Relaxed structures from a DFT study of W on Si's site at the Si core of the basal 30° Shockley partial in SiC (P63mc)

They can include metastable forms and reference structures, such as a clean host or a free molecule. Learned potentials proposed many of the starting structures, and made any amorphous part.

The defect in the dipole's cell (C448Si447W, charge -1, net moment 1 μB), relaxed in r2SCAN:
896
Lattice="19.1785 -20.1684 -0.681 18.2296 20.1684 0.7312 0 0 12.3107" pbc="T T T"
Si 11.87 0.265 0.046
Si 20.818 -2.198 0.133
C 15.396 -0.33 0.087
C 17.272 -17.956 0.191
Si 20.835 -17.332 0.194
C 20.888 -15.441 0.248
C 20.896 -5.353 0.242
Si 19.106 -4.728 0.229
C 19.051 -2.833 0.158
C 24.433 -2.796 0.185
Si 15.492 -2.219 0.193
Si 26.219 -2.133 0.203
C 15.553 -15.432 0.288
Si 19.112 -14.809 0.26
C 19.142 -12.912 0.291
C 24.502 -12.927 0.313
Si 15.583 -12.289 0.327
Si 20.925 -12.29 0.291
C 15.592 -10.403 0.327
C 20.932 -10.398 0.302
Si 17.368 -9.772 0.303
Si 22.713 -9.763 0.323
C 17.362 -7.878 0.285
C 22.705 -7.862 0.316
Si 15.582 -7.261 0.299
Si 20.918 -7.243 0.283
C 15.562 -5.375 0.272
Si 13.782 -4.756 0.312
Si 24.474 -4.693 0.277
C 13.742 -2.862 0.276
Si 10.25 -2.318 0.337
C 13.806 -12.903 0.368
C 10.256 -10.39 0.429
C 26.288 -10.405 0.383
Si 12.036 -9.775 0.378
Si 28.071 -9.767 0.449
C 12.033 -7.892 0.358
Si 10.253 -7.286 0.418
Si 26.281 -7.216 0.391
C 10.249 -5.413 0.422
C 26.274 -5.313 0.359
C 28.065 -7.856 0.475
Si 8.479 -4.785 0.495
Si 29.883 -4.661 0.544
C 8.487 -2.906 0.535
C 31.662 -5.334 0.593
C 29.915 -2.722 0.592
Si 4.998 -2.221 0.649
Si 8.668 0.248 0.591
C 3.22 -2.844 0.664
Si 31.769 -2.164 0.681
C 5.075 -0.327 0.747
C 31.959 -0.315 0.808
Si 3.326 0.313 0.775
Si 35.418 0.321 0.833
C 3.427 2.203 0.872
Si 7.051 2.787 0.937
W 29.891 0.088 0.955
C 8.849 2.114 0.988
Si 33.736 2.844 0.962
C 7.091 4.685 0.995
Si 5.303 5.338 0.963
Si 7.112 7.861 1.039
C 30.199 2.259 1.063
Si 28.5 2.954 1.144
Si 10.699 5.297 1.121
Si 32.013 5.369 1.076
C 10.69 7.211 1.123
C 28.478 4.831 1.171
Si 26.71 5.423 1.245
C 26.704 7.303 1.234
Si 12.473 7.854 1.205
Si 28.487 7.902 1.176
C 12.464 9.754 1.214
Si 24.927 10.399 1.229
C 24.928 12.282 1.224
Si 12.465 12.935 1.245
C 24.992 2.261 1.317
C 12.498 4.683 1.258
C 23.179 4.757 1.324
Si 16.078 5.35 1.327
Si 21.404 5.374 1.343
C 16.053 7.246 1.283
C 21.382 7.266 1.31
Si 17.828 7.877 1.304
Si 23.153 7.898 1.285
C 17.818 9.766 1.292
C 23.149 9.778 1.266
Si 14.246 10.394 1.26
Si 19.596 10.4 1.292
C 14.248 12.296 1.28
C 19.603 12.293 1.299
Si 17.826 12.917 1.306
Si 23.158 12.909 1.27
C 17.851 14.806 1.337
C 23.174 14.792 1.3
Si 16.077 15.442 1.335
Si 21.409 15.432 1.335
Si 25.064 0.36 1.436
C 14.342 2.19 1.423
C 19.706 2.216 1.429
Si 12.525 2.786 1.354
Si 17.92 2.837 1.427
Si 23.223 2.868 1.373
C 17.866 4.726 1.359
C 16.13 17.336 1.395
Si 17.919 17.966 1.414
C 23.334 -0.296 1.522
Si 19.808 0.321 1.535
C 18.005 19.86 1.493
C 18.059 -0.321 1.575
Si 14.454 0.298 1.601
C 19.933 -17.958 1.719
Si 18.166 -17.329 1.737
C 16.394 -2.846 1.732
C 21.727 -2.822 1.694
Si 18.151 -2.21 1.686
Si 23.5 -2.179 1.688
C 12.664 -0.352 1.694
C 18.217 -15.438 1.794
Si 16.445 -14.805 1.826
Si 21.792 -14.815 1.796
C 21.819 -12.916 1.828
Si 18.251 -12.29 1.835
Si 23.606 -12.294 1.85
C 18.26 -10.401 1.84
Si 20.038 -9.767 1.838
C 14.694 -7.88 1.848
C 20.03 -7.871 1.824
Si 18.248 -7.252 1.816
C 18.225 -5.364 1.78
C 23.579 -5.335 1.818
Si 16.442 -4.739 1.793
Si 21.782 -4.717 1.775
C 27.178 -2.749 1.82
Si 12.829 -2.234 1.807
C 16.472 -12.911 1.857
Si 12.923 -12.277 1.917
C 12.927 -10.396 1.909
C 23.609 -10.398 1.868
Si 14.702 -9.772 1.868
Si 25.393 -9.761 1.913
C 25.385 -7.853 1.92
Si 12.913 -7.267 1.884
Si 23.597 -7.23 1.86
C 12.894 -5.379 1.868
Si 11.114 -4.759 1.944
Si 27.179 -4.662 1.906
Si 9.364 -9.775 1.976
C 9.362 -7.898 1.963
Si 7.589 -7.277 2.023
Si 28.965 -7.217 2.029
C 7.598 -5.4 2.045
C 28.972 -5.31 2.047
C 11.068 -2.832 1.951
Si 5.838 -4.75 2.104
Si 7.665 -2.259 2.116
Si 32.578 -4.716 2.158
C 5.877 -2.856 2.162
C 32.631 -2.828 2.226
Si 2.346 -2.208 2.213
Si 28.991 -2.158 2.189
C 7.828 -0.367 2.194
Si 34.426 -2.195 2.262
C 2.422 -0.313 2.291
Si 0.667 0.319 2.313
Si 6.026 0.287 2.276
C 34.525 -0.303 2.367
Si 32.752 0.34 2.382
Si 27.64 0.542 2.412
C 6.127 2.175 2.443
Si 4.344 2.82 2.428
C 32.851 2.225 2.501
C 4.395 4.713 2.486
Si 9.782 2.727 2.619
Si 31.09 2.86 2.567
C 9.792 4.645 2.624
C 31.128 4.76 2.628
Si 8.001 5.309 2.558
C 8.008 7.221 2.583
C 27.606 2.369 2.706
Si 29.368 5.415 2.695
C 29.376 7.298 2.707
Si 9.793 7.85 2.651
C 9.787 9.754 2.677
Si 11.569 10.395 2.743
C 29.118 -0.387 2.783
Si 25.849 2.922 2.827
C 25.822 4.796 2.802
Si 13.396 5.33 2.799
Si 24.054 5.399 2.847
C 13.376 7.231 2.759
C 18.721 7.256 2.85
C 24.041 7.285 2.822
Si 15.154 7.867 2.809
Si 20.494 7.885 2.846
Si 25.817 7.904 2.779
C 15.143 9.759 2.804
C 20.485 9.771 2.83
C 25.814 9.78 2.761
Si 16.925 10.396 2.828
Si 22.262 10.403 2.81
C 11.568 12.301 2.769
C 16.931 12.292 2.84
C 22.267 12.291 2.811
Si 15.151 12.919 2.828
Si 20.495 12.916 2.838
C 11.608 2.135 2.896
C 22.355 2.232 2.932
C 15.192 4.713 2.867
C 20.526 4.737 2.895
Si 18.746 5.361 2.89
C 15.177 14.808 2.858
C 20.516 14.802 2.868
Si 18.747 15.437 2.885
C 18.795 17.331 2.942
C 26.022 -0.245 2.97
Si 22.447 0.336 3.046
C 17.039 2.206 2.976
Si 15.241 2.824 2.95
Si 20.578 2.848 2.954
C 15.405 -0.334 3.132
C 20.698 -0.311 3.093
Si 17.151 0.311 3.089
C 19.049 -2.833 3.239
Si 20.815 -2.198 3.213
C 17.274 -17.954 3.269
Si 20.836 -17.333 3.269
C 20.889 -15.442 3.325
Si 19.113 -14.809 3.337
C 15.563 -5.375 3.346
C 20.894 -5.353 3.321
Si 19.104 -4.728 3.308
C 13.743 -2.867 3.333
C 24.439 -2.788 3.263
Si 15.493 -2.222 3.258
Si 26.228 -2.115 3.278
Si 11.793 0.255 3.295
C 15.555 -15.43 3.366
C 13.809 -12.897 3.447
C 19.142 -12.913 3.369
C 24.5 -12.924 3.39
Si 15.585 -12.287 3.404
Si 20.925 -12.29 3.368
C 15.593 -10.401 3.401
C 20.932 -10.398 3.38
Si 17.369 -9.771 3.38
Si 22.713 -9.764 3.4
C 12.033 -7.892 3.435
C 17.362 -7.878 3.361
C 22.704 -7.863 3.394
Si 15.583 -7.261 3.377
Si 20.918 -7.244 3.362
C 26.276 -5.308 3.437
Si 13.783 -4.758 3.385
Si 24.477 -4.689 3.355
C 10.256 -10.388 3.508
C 26.288 -10.405 3.461
Si 12.036 -9.775 3.454
Si 28.071 -9.767 3.525
C 28.066 -7.856 3.55
Si 10.253 -7.287 3.486
Si 26.283 -7.214 3.469
C 10.248 -5.416 3.492
Si 8.476 -4.791 3.584
Si 29.9 -4.707 3.629
C 8.475 -2.917 3.645
Si 10.229 -2.317 3.597
C 31.676 -5.362 3.671
C 3.221 -2.844 3.735
C 29.948 -2.832 3.7
Si 4.999 -2.221 3.718
Si 31.743 -2.185 3.766
C 5.085 -0.327 3.79
Si 3.33 0.312 3.832
Si 8.595 0.262 3.84
C 31.863 -0.29 3.932
Si 35.425 0.322 3.91
C 3.43 2.202 3.946
Si 7.037 2.803 4.021
Si 33.74 2.847 4.038
Si 5.3 5.343 4.041
Si 30.112 0.371 4.099
C 8.813 2.138 4.084
C 30.209 2.255 4.132
C 7.083 4.695 4.074
Si 7.111 7.86 4.117
C 10.219 -0.507 4.159
Si 28.473 2.924 4.231
C 28.485 4.803 4.249
Si 10.7 5.297 4.195
Si 32.019 5.379 4.152
C 10.691 7.211 4.199
C 12.504 4.688 4.329
Si 26.713 5.414 4.321
C 26.709 7.296 4.312
Si 12.473 7.853 4.281
Si 28.488 7.905 4.253
C 12.465 9.753 4.291
C 23.149 9.778 4.344
Si 14.249 10.39 4.338
Si 24.927 10.4 4.306
C 24.929 12.283 4.3
Si 12.473 12.921 4.323
Si 23.158 12.909 4.345
C 24.996 2.263 4.394
Si 12.539 2.796 4.425
Si 23.226 2.866 4.45
C 17.864 4.725 4.437
C 23.181 4.755 4.402
Si 16.077 5.349 4.406
Si 21.406 5.373 4.421
C 16.052 7.245 4.36
C 21.383 7.266 4.388
Si 17.828 7.876 4.382
Si 23.154 7.897 4.363
C 17.817 9.765 4.369
Si 19.596 10.4 4.37
C 14.254 12.288 4.357
C 19.603 12.293 4.377
Si 17.826 12.916 4.384
C 17.853 14.805 4.415
C 23.174 14.793 4.373
Si 16.079 15.441 4.412
Si 21.409 15.432 4.41
Si 25.113 0.37 4.495
C 14.358 2.191 4.495
C 19.704 2.216 4.508
Si 17.917 2.835 4.506
C 16.135 17.334 4.472
Si 17.921 17.965 4.491
C 23.361 -0.288 4.588
Si 19.799 0.32 4.616
C 18.008 19.86 4.572
C 18.042 -0.32 4.656
Si 14.539 0.297 4.663
C 19.937 -17.959 4.796
Si 18.169 -17.329 4.815
C 16.383 -2.842 4.811
C 21.73 -2.82 4.771
Si 18.144 -2.209 4.764
Si 23.504 -2.173 4.762
C 12.849 -0.366 4.751
C 18.218 -15.438 4.872
Si 16.446 -14.804 4.903
Si 21.789 -14.811 4.875
C 16.472 -12.909 4.935
C 21.818 -12.914 4.906
Si 18.251 -12.289 4.913
Si 23.605 -12.294 4.928
C 18.26 -10.4 4.918
C 23.609 -10.398 4.946
Si 14.707 -9.777 4.946
Si 20.038 -9.768 4.916
C 14.705 -7.892 4.925
C 20.029 -7.871 4.902
Si 18.246 -7.252 4.894
Si 23.597 -7.231 4.936
C 12.928 -5.418 4.945
C 18.221 -5.363 4.858
C 23.58 -5.337 4.893
Si 16.436 -4.737 4.871
Si 21.783 -4.716 4.851
C 27.199 -2.73 4.892
Si 12.874 -2.261 4.881
Si 12.925 -12.274 4.995
C 12.928 -10.394 4.987
Si 25.393 -9.762 4.99
C 9.365 -7.89 5.042
C 25.386 -7.852 4.996
Si 12.93 -7.287 4.962
Si 11.154 -4.838 5.018
Si 27.189 -4.657 4.979
C 11.168 -3.008 5.02
Si 9.366 -9.772 5.055
Si 7.588 -7.278 5.102
Si 28.963 -7.228 5.109
C 7.59 -5.405 5.125
C 28.971 -5.331 5.127
Si 5.828 -4.756 5.183
Si 32.583 -4.723 5.231
C 5.844 -2.869 5.241
Si 7.602 -2.251 5.198
Si 29.033 -2.14 5.215
C 32.64 -2.829 5.296
Si 2.354 -2.208 5.291
Si 34.434 -2.2 5.337
C 7.616 -0.358 5.294
C 2.442 -0.313 5.367
C 34.537 -0.305 5.436
Si 0.677 0.318 5.39
Si 5.93 0.303 5.367
Si 32.783 0.332 5.464
C 6.102 2.188 5.523
Si 4.334 2.832 5.508
C 29.18 -0.263 5.584
C 32.854 2.225 5.575
C 4.389 4.721 5.564
Si 8.003 5.31 5.635
Si 9.801 2.74 5.686
Si 31.101 2.874 5.653
C 9.798 4.652 5.701
C 31.132 4.761 5.7
C 8.008 7.22 5.661
Si 9.793 7.848 5.729
C 27.594 2.37 5.785
Si 29.373 5.419 5.767
C 13.374 7.228 5.838
C 29.378 7.298 5.781
C 9.787 9.753 5.755
C 25.816 9.78 5.837
Si 11.569 10.392 5.821
C 11.569 12.296 5.847
C 10.246 -0.515 5.899
Si 25.842 2.925 5.904
C 15.19 4.713 5.948
C 25.823 4.797 5.881
Si 13.394 5.326 5.88
Si 24.054 5.399 5.925
C 18.721 7.255 5.927
C 24.042 7.285 5.9
Si 15.154 7.865 5.888
Si 20.495 7.884 5.924
Si 25.819 7.903 5.856
C 15.144 9.757 5.883
C 20.486 9.771 5.907
Si 16.925 10.394 5.906
Si 22.263 10.403 5.888
C 16.932 12.29 5.918
C 22.268 12.292 5.889
Si 15.153 12.916 5.906
Si 20.495 12.916 5.916
C 15.18 14.805 5.936
C 20.518 14.803 5.946
C 25.952 -0.287 6.043
C 11.639 2.154 5.955
C 22.36 2.23 6.01
Si 15.237 2.823 6.031
Si 20.581 2.847 6.031
C 20.528 4.736 5.972
Si 18.748 5.361 5.968
Si 18.749 15.438 5.963
C 18.8 17.332 6.02
Si 22.461 0.336 6.116
C 17.036 2.206 6.058
C 15.396 -0.33 6.243
C 20.708 -0.311 6.167
Si 11.87 0.265 6.202
Si 17.148 0.311 6.188
Si 27.597 0.551 6.16
C 17.275 -17.955 6.346
Si 20.836 -17.332 6.349
C 19.05 -2.833 6.314
C 24.43 -2.801 6.338
Si 15.492 -2.219 6.349
Si 20.817 -2.199 6.289
Si 26.212 -2.138 6.348
C 15.556 -15.431 6.443
C 20.889 -15.441 6.404
Si 19.113 -14.808 6.415
C 19.142 -12.912 6.447
Si 20.925 -12.29 6.447
C 17.362 -7.878 6.44
Si 20.918 -7.244 6.439
C 15.562 -5.375 6.428
C 20.895 -5.353 6.397
Si 19.105 -4.728 6.385
Si 24.473 -4.696 6.431
C 13.742 -2.862 6.431
C 13.808 -12.899 6.524
C 24.501 -12.928 6.468
Si 15.585 -12.287 6.483
C 15.593 -10.401 6.482
C 20.932 -10.398 6.458
C 26.287 -10.407 6.538
Si 12.037 -9.775 6.534
Si 17.369 -9.771 6.458
Si 22.713 -9.763 6.478
C 12.033 -7.891 6.513
C 22.704 -7.863 6.471
Si 15.582 -7.261 6.455
Si 26.284 -7.213 6.545
C 26.278 -5.303 6.51
Si 13.782 -4.756 6.468
Si 10.25 -2.318 6.492
C 10.257 -10.39 6.585
Si 28.07 -9.771 6.604
C 28.064 -7.863 6.629
Si 10.253 -7.286 6.574
C 10.249 -5.413 6.577
C 31.674 -5.355 6.747
Si 8.479 -4.785 6.651
Si 29.896 -4.702 6.692
C 8.487 -2.906 6.69
C 29.945 -2.812 6.747
Si 8.668 0.248 6.746
C 3.221 -2.844 6.819
Si 4.998 -2.221 6.804
Si 31.757 -2.193 6.838
C 5.076 -0.327 6.902
Si 3.327 0.313 6.93
C 31.899 -0.298 6.986
Si 35.426 0.322 6.988
C 3.428 2.203 7.027
Si 30.164 0.346 7.072
C 8.849 2.114 7.143
Si 7.051 2.787 7.092
Si 33.742 2.847 7.118
Si 5.303 5.338 7.118
C 30.213 2.248 7.192
C 7.091 4.684 7.15
Si 32.019 5.378 7.232
Si 7.111 7.859 7.194
Si 28.486 2.966 7.305
C 28.493 4.826 7.324
Si 10.698 5.297 7.276
C 10.69 7.211 7.278
Si 28.489 7.903 7.331
C 12.498 4.683 7.413
Si 26.714 5.417 7.4
C 16.053 7.245 7.438
C 26.709 7.297 7.389
Si 12.473 7.853 7.36
Si 23.155 7.896 7.441
C 12.465 9.751 7.369
C 17.818 9.765 7.447
C 23.149 9.777 7.422
Si 14.249 10.389 7.415
Si 19.597 10.399 7.447
Si 24.927 10.398 7.384
C 14.254 12.288 7.435
C 24.928 12.281 7.379
Si 12.472 12.922 7.4
Si 23.158 12.909 7.425
C 25.001 2.251 7.475
Si 12.525 2.786 7.509
Si 23.229 2.863 7.53
C 17.866 4.726 7.514
C 23.183 4.752 7.48
Si 16.078 5.35 7.483
Si 21.407 5.372 7.499
C 21.384 7.265 7.465
Si 17.828 7.876 7.459
C 19.603 12.293 7.454
Si 17.827 12.916 7.462
C 17.853 14.805 7.492
C 23.174 14.792 7.455
Si 16.08 15.439 7.49
Si 21.409 15.431 7.491
Si 25.085 0.349 7.596
C 14.342 2.19 7.578
C 19.707 2.216 7.585
Si 17.92 2.837 7.583
C 16.135 17.334 7.55
Si 17.923 17.965 7.569
C 18.009 19.86 7.647
C 18.061 -0.321 7.731
C 23.347 -0.297 7.683
Si 19.811 0.321 7.692
C 21.728 -2.822 7.849
Si 18.151 -2.209 7.842
Si 23.501 -2.182 7.843
C 12.664 -0.352 7.849
Si 14.453 0.298 7.756
C 19.935 -17.958 7.873
Si 18.168 -17.327 7.894
C 18.218 -15.437 7.949
C 18.225 -5.364 7.936
Si 16.442 -4.739 7.948
Si 21.782 -4.717 7.929
C 16.394 -2.845 7.888
Si 16.446 -14.804 7.982
Si 21.792 -14.815 7.952
C 16.472 -12.91 8.012
C 21.819 -12.916 7.983
Si 18.251 -12.29 7.991
Si 23.606 -12.294 8.005
C 18.26 -10.4 7.996
C 23.609 -10.398 8.023
Si 14.702 -9.772 8.024
Si 20.038 -9.767 7.994
C 14.694 -7.88 8.003
C 20.03 -7.871 7.98
Si 12.913 -7.267 8.04
Si 18.248 -7.252 7.972
Si 23.597 -7.231 8.014
C 12.894 -5.379 8.023
C 23.579 -5.337 7.972
C 27.206 -2.726 7.966
Si 12.829 -2.234 7.963
Si 12.925 -12.276 8.074
C 12.928 -10.396 8.064
Si 9.365 -9.776 8.132
Si 25.393 -9.762 8.067
C 9.362 -7.898 8.118
C 25.386 -7.853 8.072
Si 11.114 -4.759 8.099
Si 27.191 -4.658 8.055
C 11.068 -2.832 8.106
Si 7.589 -7.277 8.178
Si 28.963 -7.228 8.184
C 7.598 -5.4 8.2
C 28.972 -5.33 8.197
Si 5.838 -4.75 8.26
Si 32.58 -4.722 8.31
C 5.877 -2.856 8.318
Si 7.665 -2.259 8.272
Si 29.061 -2.161 8.277
C 7.828 -0.367 8.35
C 32.636 -2.828 8.376
Si 2.348 -2.208 8.369
Si 34.433 -2.2 8.417
C 2.425 -0.313 8.445
Si 6.026 0.287 8.431
C 34.534 -0.306 8.514
Si 0.672 0.32 8.467
Si 27.649 0.542 8.519
C 29.293 -0.3 8.566
Si 32.775 0.328 8.552
C 6.127 2.175 8.599
Si 4.344 2.82 8.584
C 4.395 4.713 8.642
C 32.853 2.222 8.652
Si 31.098 2.865 8.734
Si 8.001 5.309 8.713
C 8.008 7.22 8.739
Si 9.782 2.727 8.774
C 9.792 4.645 8.78
C 31.13 4.755 8.776
Si 9.792 7.849 8.807
C 9.787 9.753 8.833
C 27.626 2.365 8.868
Si 29.373 5.416 8.857
C 13.375 7.23 8.915
C 29.377 7.297 8.862
Si 25.82 7.901 8.935
C 25.815 9.777 8.915
Si 11.569 10.392 8.898
C 11.569 12.296 8.924
Si 25.86 2.914 8.985
C 15.192 4.713 9.023
C 20.528 4.736 9.05
C 25.83 4.79 8.957
Si 13.396 5.329 8.954
Si 18.747 5.361 9.046
Si 24.058 5.395 9.003
C 18.721 7.255 9.005
C 24.044 7.282 8.978
Si 15.155 7.866 8.965
Si 20.494 7.884 9.002
C 15.144 9.758 8.961
C 20.486 9.771 8.985
Si 16.925 10.395 8.983
Si 22.262 10.403 8.965
C 16.932 12.291 8.996
C 22.267 12.291 8.966
Si 15.152 12.916 8.983
Si 20.495 12.915 8.994
C 15.179 14.806 9.014
C 20.517 14.802 9.024
Si 18.748 15.437 9.041
C 11.608 2.135 9.051
C 17.038 2.206 9.131
C 22.358 2.23 9.088
Si 15.241 2.824 9.105
Si 20.58 2.847 9.109
C 18.797 17.33 9.097
C 26.059 -0.254 9.153
Si 17.151 0.311 9.244
Si 22.456 0.335 9.205
C 15.405 -0.334 9.287
C 20.704 -0.311 9.25
C 17.275 -17.954 9.422
Si 20.836 -17.333 9.425
C 19.05 -2.833 9.395
C 24.442 -2.791 9.412
Si 15.492 -2.222 9.414
Si 20.817 -2.198 9.369
Si 26.232 -2.126 9.433
C 15.555 -15.43 9.52
C 20.889 -15.442 9.481
Si 19.113 -14.809 9.493
C 19.142 -12.913 9.524
C 24.5 -12.924 9.546
Si 20.925 -12.29 9.524
C 20.932 -10.398 9.535
Si 17.368 -9.772 9.535
C 17.362 -7.879 9.516
C 22.705 -7.863 9.55
Si 15.583 -7.261 9.532
Si 20.918 -7.244 9.517
C 15.563 -5.375 9.502
C 20.895 -5.353 9.476
Si 13.783 -4.758 9.54
Si 19.105 -4.728 9.464
Si 24.477 -4.692 9.507
C 13.743 -2.867 9.488
Si 11.793 0.255 9.45
C 13.807 -12.903 9.602
Si 15.584 -12.289 9.559
C 15.593 -10.403 9.557
C 26.288 -10.405 9.616
Si 12.036 -9.776 9.61
Si 22.713 -9.764 9.556
C 12.033 -7.892 9.59
Si 10.253 -7.288 9.642
Si 26.283 -7.216 9.619
C 10.248 -5.416 9.647
C 26.277 -5.311 9.582
C 10.256 -10.389 9.663
Si 28.071 -9.767 9.683
C 28.066 -7.856 9.708
Si 8.476 -4.791 9.74
C 31.673 -5.359 9.824
Si 29.893 -4.711 9.765
C 8.475 -2.917 9.801
C 29.938 -2.834 9.814
Si 10.229 -2.317 9.753
C 3.221 -2.844 9.891
Si 4.999 -2.221 9.874
Si 31.745 -2.187 9.921
C 5.085 -0.326 9.946
Si 3.33 0.312 9.988
Si 8.595 0.262 9.996
C 31.873 -0.295 10.072
Si 35.433 0.323 10.064
Si 30.111 0.354 10.106
C 3.43 2.202 10.102
C 8.813 2.138 10.24
Si 7.037 2.802 10.177
Si 33.74 2.848 10.197
C 7.083 4.695 10.229
Si 5.3 5.343 10.197
C 10.219 -0.507 10.315
C 30.212 2.24 10.271
Si 32.015 5.37 10.314
Si 7.111 7.86 10.272
Si 28.481 2.923 10.396
C 28.489 4.803 10.405
Si 10.7 5.297 10.351
C 10.691 7.211 10.354
Si 12.473 7.853 10.438
Si 28.488 7.903 10.411
C 12.464 9.753 10.448
C 25 2.263 10.548
C 12.504 4.688 10.484
Si 26.716 5.412 10.48
C 16.052 7.245 10.516
C 21.383 7.266 10.543
C 26.709 7.295 10.468
Si 17.828 7.876 10.537
Si 23.154 7.897 10.518
C 17.817 9.765 10.525
C 23.149 9.778 10.498
Si 14.249 10.39 10.493
Si 19.596 10.399 10.525
Si 24.927 10.4 10.461
C 14.253 12.288 10.512
C 19.603 12.293 10.532
C 24.929 12.283 10.455
Si 12.472 12.922 10.477
Si 17.826 12.916 10.54
Si 23.158 12.909 10.5
C 23.174 14.793 10.528
C 14.358 2.191 10.65
Si 12.538 2.796 10.58
Si 23.229 2.865 10.604
C 17.864 4.725 10.592
C 23.182 4.755 10.556
Si 16.077 5.349 10.561
Si 21.407 5.373 10.576
C 17.853 14.805 10.57
Si 16.079 15.44 10.569
Si 21.409 15.432 10.566
C 16.136 17.333 10.628
Si 17.923 17.965 10.646
C 23.375 -0.288 10.748
Si 25.133 0.372 10.669
C 19.704 2.216 10.663
Si 17.917 2.835 10.661
C 18.014 19.86 10.724
C 18.041 -0.32 10.81
Si 14.538 0.297 10.818
Si 19.799 0.32 10.77
C 21.734 -2.819 10.925
Si 18.144 -2.209 10.92
Si 23.51 -2.173 10.918
C 12.848 -0.366 10.906
C 19.936 -17.959 10.951
Si 18.167 -17.33 10.972
C 18.217 -15.438 11.027
Si 21.789 -14.811 11.03
Si 18.246 -7.252 11.05
C 18.222 -5.363 11.014
C 23.581 -5.335 11.048
Si 16.437 -4.737 11.027
Si 21.785 -4.715 11.006
C 16.383 -2.842 10.966
C 27.162 -2.768 11.042
Si 12.874 -2.261 11.037
Si 16.444 -14.806 11.06
C 16.471 -12.91 11.09
C 21.818 -12.914 11.061
Si 18.251 -12.29 11.069
Si 23.605 -12.294 11.083
C 12.928 -10.396 11.142
C 18.259 -10.401 11.073
C 23.609 -10.398 11.101
Si 14.706 -9.778 11.102
Si 20.038 -9.768 11.071
Si 25.393 -9.761 11.145
C 14.705 -7.893 11.081
C 20.029 -7.871 11.057
Si 12.93 -7.287 11.117
Si 23.598 -7.23 11.091
C 12.928 -5.418 11.1
Si 27.172 -4.671 11.134
Si 12.923 -12.277 11.151
Si 9.366 -9.772 11.21
C 9.365 -7.89 11.197
C 25.386 -7.852 11.15
Si 11.154 -4.838 11.173
C 11.168 -3.008 11.175
Si 7.588 -7.278 11.257
Si 28.964 -7.218 11.267
C 7.59 -5.405 11.28
C 28.969 -5.312 11.283
Si 5.828 -4.756 11.338
Si 28.972 -2.172 11.292
Si 32.579 -4.719 11.384
C 5.844 -2.869 11.397
C 32.636 -2.834 11.444
Si 7.602 -2.251 11.353
Si 2.354 -2.208 11.447
C 7.616 -0.358 11.45
C 29.023 -0.337 11.391
Si 34.43 -2.195 11.49
C 2.441 -0.313 11.523
Si 0.676 0.318 11.546
Si 5.93 0.303 11.522
C 34.546 -0.304 11.578
Si 32.785 0.339 11.619
C 6.102 2.188 11.679
C 32.855 2.227 11.727
Si 4.334 2.832 11.664
C 4.389 4.721 11.72
Si 9.8 2.74 11.841
Si 31.085 2.834 11.832
Si 8.003 5.31 11.79
C 8.009 7.221 11.817
C 27.587 2.38 11.937
C 9.798 4.652 11.857
C 31.126 4.746 11.855
Si 29.371 5.412 11.93
C 29.377 7.296 11.938
Si 9.793 7.849 11.884
C 9.787 9.754 11.911
C 25.818 4.803 12.037
Si 13.394 5.326 12.035
C 13.374 7.229 11.994
Si 15.154 7.866 12.043
Si 25.817 7.904 12.012
C 15.143 9.759 12.039
C 25.815 9.781 11.992
Si 11.569 10.395 11.977
Si 22.263 10.403 12.043
C 11.568 12.302 12.003
C 22.268 12.293 12.044
C 10.245 -0.515 12.055
C 11.639 2.154 12.111
Si 25.844 2.931 12.058
C 15.19 4.713 12.103
C 20.528 4.737 12.127
Si 18.747 5.361 12.123
Si 24.052 5.402 12.08
C 18.721 7.256 12.083
C 24.039 7.287 12.055
Si 20.494 7.885 12.079
C 20.486 9.771 12.062
Si 16.925 10.395 12.061
C 16.931 12.291 12.074
Si 15.151 12.918 12.061
Si 20.495 12.916 12.071
C 15.177 14.806 12.092
C 20.518 14.803 12.101
Si 18.749 15.438 12.119
C 25.98 -0.265 12.233
Si 27.662 0.552 12.246
C 17.036 2.206 12.213
C 22.359 2.231 12.163
Si 15.237 2.823 12.186
Si 20.58 2.847 12.185
C 18.799 17.332 12.176
C 20.706 -0.311 12.319
Si 17.147 0.312 12.342
Si 22.458 0.335 12.269
